First-principles data

## Re at the Σ3 (111)[1-10] symmetric tilt grain boundary in bcc W, most stable site, one solute atom per 0.70 nm²
r²SCAN results
shortest Re-W distance from the solute: 2.48 Å
Bader charge of the Re solute: -0.88 e
Voronoi volume of the Re solute: 15.7 Å³